Task: estimate the r²SCAN+rVV10 result for polar orthorhombic (Pca21) Hf0.5Zr0.5O2 with Se on 3.12% of the anion sites (stress-free, one quasi-random Hf16Zr16O62Se2 cell, uniform polarization reversal with oxygen crossing the cation planes, through Pbcm).
Answer: V‡ per cation site 33.76 Å3 and computed band gap Eg (at the transition state) 2.53 eV

Q: What does r²SCAN ΔSCF give for As incorporated on the Te sublattice in CdTe (charge -1, atom: Cd with 1 As at 2.59 Å and 3 Te at 2.89 Å, 2.6 Å from the defect) (remark: such values missed their lab check, which had only other elements)?
A: The change in cadmium 3d binding energy from its perfect-crystal value is -0.60 eV, the initial-state contribution to the Cd 3d core-level shift relative to the perfect crystal is -0.57 eV and the final-state contribution to the Cd 3d core-level shift relative to the perfect crystal is -0.03 eV.

Task: estimate the HISS result for an interstitial H atom adjacent to Ta incorporated on the Hf sublattice in ZrHfO4 (Pc) (total spin moment of 0 μB in the -2 charge state and 1 μB in the -3 charge state) (remark: such barriers missed their lab check, and real ones can be far lower).
Answer: classical electron trapping barrier from configuration-coordinate potential energy curves, defect charge -2 before capture 0.01 eV and Marcus barrier for electron capture in charge state -2 0.01 eV

Q: What does LAK on r²SCAN geometries give for an O atom (bonded to 3 In; 3.05 Å from the defect) at an O vacancy (charge +2; the missing O was bonded to 4 In; nearest metals In at 2.1 Å, In at 2.1 Å, In at 2.6 Å, In at 3.0 Å and In at 3.5 Å) in amorphous In2O3 (remark: such values missed their lab check; a learned potential made the glass)?
A: The C_Q (e²qQ/h) of ¹⁷O is 5.40 MHz.

Task: estimate the LAK on r²SCAN geometries result for bulk BAs (F-43m) in which 1.56% of the arsenic sites are occupied by carbon (impurity density 5.7×10²⁰ cm⁻³) (periodically doped with neutral impurities, r2SCAN cell parameters from before doping, excluding SOC) (remark: not checked against measurements).
Answer: zone-folding-corrected Fermi velocity ratio vF(doped)/vF(undoped band) 0.99, retained spectral weight (unfolded band, Fermi surface) 98 %, proportion of the band's wavefunction weight on C sites at E = EF 1.1 % and host band weight on the substitution site before doping (at the Fermi surface) 0.8 %

Q: What does PBEsol give for the Σ3 (111)[1-10] symmetric tilt grain boundary in fluorite CoSi2 (mode I loading normal to the GB, 0 K, lateral lattice clamped, bicrystal with 30 sites, narrowest span 3.8 Å, interboundary distance 15 Å, 450 eV cutoff) (remark: not checked against measurements; a lower structure of the boundary may exist; the cell has a further fault beside this boundary; usually a few % past an instability)?
A: The σ_ideal (peak normal tensile stress) is 29.1 GPa.

Q: What does rev-vdW-DF2 give for the reaction AlH(CH3)2* → AlH(CH3)* + CH3* on Al/Ir-terminated IrAl(110) precovered with 2.9 PF3 per nm² (lateral cell area: 1.02 nm²) (remark: this method missed its lab check on clean surfaces' barriers; a bond is so stretched that an adsorbate may be little more than its pieces; the layer rearranges into a higher form than its reference, and a lower one may exist)?
A: The activation energy from the adsorbed reactant is 0.42 eV and the transition-state energy relative to the separately adsorbed products is 0.80 eV.

Q: What does ωB97M-V//r²SCAN+rVV10 give for the reaction Zn* + F* + iPrOH(g) → Zn(OiPr)* + HF(g) at a top Zn atom (originally bonded to 5 F) on ZnF2(110) slab (A = 1.65 nm² per surface cell) (remark: not checked against measurements)?
A: The ΔE_uptake of the ligand is -0.33 eV.